tetragonal lead scandium tantalate (Pb2ScTaO6) [P4/mmm, #123]
functional: DFT-PBEsol
remark: doubtful
electron effective mass: 0.43 electron masses

Y5InN6 [P2/m]
functional: DFT (r2SCAN)
electron effective mass: 0.28 electron masses

trigonal WMoS3Se [P3m1, #156], uniaxial strain ε = -3% along [1-100]
functional: PBE+D3(BJ)
remark: doubtful
electron effective mass: 0.63 electron masses

orthorhombic W2TeO9 [Cmmm, #65]
functional: DFT-PBEsol
remark: doubtful
electron effective mass: 0.25 electron masses